| formula | space group | case | method | remark | result | measured |
|---|---|---|---|---|---|---|
| InGaAlSb$_3$ | #44 | +1% equibiaxial strain in (100) | PBEsol | - | E(ε) − E(0) 1.847 meV atom⁻¹; average in-plane stress (tensile positive) 0.981 GPa | - |
| ScBN$_2$ | #156 | - | rev-vdW-DF2 | doubtful: it includes the strain energy of another functional's geometry | formation energy -0.84 eV/atom | - |
| TiSnS$_4$ | #156 | - | PBE+D3(BJ) | without LO-TO splitting | top zone-centre optical mode 372 cm^-1 | - |
| TiCoNiSi$_6$ | #44 | - | PBEsol | - | atomic volume 13.7 Å3/atom | - |
| Cu$_2$CN$_2$ | #139 | under biaxial strain of -2.25% in the (100) plane, other dimensions fixed | PBEsol | - | mean high-frequency relative permittivity 6.848; n$_∞$ (orientational average) 2.617 | - |
| zinc-blende CuCl | - | - | PBEsol | doubtful | longitudinal wave speed c$_L$ in a polycrystal 4.270 km s⁻¹; transverse sound velocity v$_t$ of the polycrystalline aggregate 1.522 km s⁻¹; θ$_D$ from elastic constants 194.8 K | longitudinal speed of sound = 3.512 km/s (zincblende, Hill average from single-crystal stiffnesses, ultrasonic pulse), transverse speed of sound = 1.456 km/s (zincblende, Hill average from single-crystal stiffnesses, ultrasonic pulse), Debye temperature = 240 K (sphalerite, 300 K) |
| SnGeS4 | Cmmm | - | PBEsol | doubtful: it includes the strain energy of another functional's geometry | formation energy -0.16 eV/atom | - |
| ZrV$_3$Si$_2$Ge$_2$ | #6 | at the lattice parameters of ZrTi$_3$Si$_2$Ge$_2$ | PBEsol | - | average nearest-neighbour interatomic distance 2.529 Å; average distance from the V site to its 7 nearest neighbors 2.651 Å | - |
| antifluorite Mg2Ge | Fm-3m | - | LDA | - | atomic volume 20.7 Å3/atom | - |
| SiGe | P3m1 | at 4 GPa | PBE | - | atomic volume 21.0 Å3/atom | - |
| Fe$_4$Pd$_2$PtNi | #12 | - | PBE | - | average distance from the Pd site to its 12 nearest neighbors 2.657 Å | - |
| HfWO5 | Pmn21 | at 4 GPa | r2SCAN | - | atomic volume 13.9 Å3/atom | - |
| ordered Sn$_{0.25}$Ge$_{0.75}$ | #115 | +2% [110] uniaxial strain | PBEsol | - | mean lateral strain ε$_{lat}$ -0.587 % | - |
| ordered SnS$_{0.5}$Te$_{0.5}$ | - | nanosheet, under an in-plane biaxial strain of +2% | PBE | without LO-TO splitting | top zone-centre optical mode 276 cm^-1 | - |
| ordered W$_{0.5}$Mo$_{0.5}$Si$_2$ | #3 | -1.6% equibiaxial strain in (010) | SevenNet-0 (machine-learned potential) | - | atomic volume 13.5 Å3/atom | - |
| ordered InP$_{0.2}$Sb$_{0.8}$ | #160 | - | LDA | - | atomic volume 31.8 Å3/atom | - |